Calculated properties

Crystal, Symmetry, Case, Functional, Remark, Result
HfNb3O8, "R-3m, rhombohedral", -, r²SCAN, -, DOS near EF (about ±0.4 eV) 0.672 states/eV per atom
Al7PtTi4, "Pmmm, orthorhombic", -, r²SCAN, -, DOS near EF (about ±0.4 eV) 0.515 states/eV per atom
MoNbS2Se2, "P-6m2, hexagonal", "Sb-on-Nb substitution, 1/4 substitution", r²SCAN+rVV10, doubtful, DOS near EF (about ±0.4 eV) 0.249 states/eV per atom
Hf3Ti3Cr2N8, Immm, -, WC, -, DOS near EF (about ±0.4 eV) 0.408 states/eV per atom; spin polarization near the Fermi level 6.85 %; largest local magnetic moment (spin contribution) 2.221 μB
LaPd2Sb2, "P4/nmm, tetragonal", -, rSCAN, -, DOS near EF (about ±0.4 eV) 0.374 states/eV per atom
BaMg2Zn2Si3, P-4m2, "neutral Si-on-Mg antisite, 32-atom cell", PBEsol, -, DOS near EF (about ±0.4 eV) 0.221 states/eV per atom
Mo3W, "R-3m, rhombohedral", "neutral Mo antisite on the W site, supercell size: 32 atoms", PBE, -, DOS near EF (about ±0.4 eV) 0.602 states/eV per atom
Al6PdZn, "Pmmm, orthorhombic", -, WC, -, DOS near EF (about ±0.4 eV) 0.344 states/eV per atom
NbO4Ru, "Cmmm, orthorhombic", -, r²SCAN, -, DOS near EF (about ±0.4 eV) 0.588 states/eV per atom
NbO8Ti3, "Cmmm, orthorhombic", "neutral O monovacancy (site 3 of 3), supercell size: 24 atoms", PBEsol, -, DOS near EF (about ±0.4 eV) 0.469 states/eV per atom
FeB-type LaSi, -, -, LDA, -, DOS near EF (about ±0.4 eV) 0.777 states/eV per atom
MoS4Ti, "P-6m2, hexagonal", "Bi-on-S substitution (next to 3 Ti), 1/16 substitution", PBE, -, DOS near EF (about ±0.4 eV) 0.297 states/eV per atom